Pt3Bi4Te2 (P31m, #157), I substitutional on Te, 1 in 6 | vdW-DF3-opt1 | N(E) within ~0.4 eV of EF 0.456 states/eV per atom
W4Mo3C7 (P-6m2, #187) | OFR2 | N(E) within ~0.4 eV of EF 0.193 states/eV per atom
InAl8 (I4/mmm, #139) | r²SCAN (remark: doubtful) | N(E) within ~0.4 eV of EF 0.417 states/eV per atom
YIrPtSi2 (P4/nmm), neutral Pt-on-Ir antisite, 40-atom cell | TASK | N(E) within ~0.4 eV of EF 0.274 states/eV per atom
YFe4As2 (P42/mnm) | LDA | N(E) within ~0.4 eV of EF 1.197 states/eV per atom | spin polarisation near the Fermi level -23.27 % | maximum local spin moment 1.767 μB
TaRuCoAl (F-43m, #216), Ga substitutional on Al, 1 in 8 | HSE06 | N(E) within ~0.4 eV of EF 0.257 states/eV per atom | spin polarisation near the Fermi level 99.07 % | net spin magnetization integrated over the cell 8 μB | maximum local spin moment 1.527 μB
MgNi2 (Fd-3m), Co substituting for Ni, 1 in 16 | HSE06 | N(E) within ~0.4 eV of EF 0.266 states/eV per atom | spin polarisation near the Fermi level 2.51 % | maximum local spin moment 1.844 μB
Ge6Si5C (Pm, #6) | r²SCAN | N(E) within ~0.4 eV of EF 0.052 states/eV per atom
La7Ir3 (P63mc), neutral La vacancy (site 3 of 3), 40-atom cell | r²SCAN | N(E) within ~0.4 eV of EF 1.008 states/eV per atom
Sc7Cl12 (R-3), Al substituting for Sc (6-fold site), 1 in 14 | PBEsol | N(E) within ~0.4 eV of EF 0.684 states/eV per atom
Ir6Cu6Al11Ga (P1), close pair | r2SCAN+D3(BJ)-ATM | N(E) within ~0.4 eV of EF 0.086 states/eV per atom
YRhBi2 (P4/nmm), neutral Y vacancy, 32-atom cell | r2SCAN+SOC | N(E) within ~0.4 eV of EF 0.650 states/eV per atom
Ni9Sn2Sb (I4/mmm, #139), neutral vacancy on the Sn sublattice, 48-atom cell | mBEEF | N(E) within ~0.4 eV of EF 1.023 states/eV per atom
Sc3NbPd12 (P4/mmm, #123), neutral vacancy on the Sc sublattice (site 1 of 2), 32-atom cell | SOGGA11 | N(E) within ~0.4 eV of EF 0.630 states/eV per atom
V2GaC (P63/mmc), Zr substituting for Ga, 1 in 8 | HSE06 | N(E) within ~0.4 eV of EF 0.406 states/eV per atom
HfZrCN (P3m1, #156), neutral Zr antisite on the Hf site (site 1 of 3), 36-atom cell | PBEsol | N(E) within ~0.4 eV of EF 0.232 states/eV per atom
Nb2W2CN3 (P3m1, #156) | AM05 | N(E) within ~0.4 eV of EF 0.273 states/eV per atom
Pd6AgSb (P4/mmm, #123) | r2SCAN+rVV10 | N(E) within ~0.4 eV of EF 0.735 states/eV per atom
FePdNi2N (P4/mmm, #123), Zn substitutional on Fe, 1 in 6 | r²SCAN | N(E) within ~0.4 eV of EF 0.713 states/eV per atom | spin polarisation near the Fermi level -53.89 % | net spin magnetization integrated over the cell 21.92 μB | maximum local spin moment 3.032 μB
YPd5Si (P4/mmm), neutral Si-on-Pd antisite (11-fold site), 28-atom cell | r2SCAN-L | N(E) within ~0.4 eV of EF 0.301 states/eV per atom
Fe3AuO (Cmcm, #63), B substitutional on O, 1 in 6 | PBEsol | N(E) within ~0.4 eV of EF 0.706 states/eV per atom | spin polarisation near the Fermi level -49.49 % | net spin magnetization integrated over the cell 49.23 μB | maximum local spin moment 2.815 μB
Zr5Al3 (Fmmm, #69) | rMS-RPBEl | N(E) within ~0.4 eV of EF 0.913 states/eV per atom
UPTe (I4/mmm) | BEEF-vdW | N(E) within ~0.4 eV of EF 1.700 states/eV per atom | spin polarisation near the Fermi level 73.57 % | maximum local spin moment 1.768 μB [experiment: ordered moment = 1.4 μB (UGeTe type, for U)]
Ti2MoPd (P4/mmm, #123) | MS0 | N(E) within ~0.4 eV of EF 0.693 states/eV per atom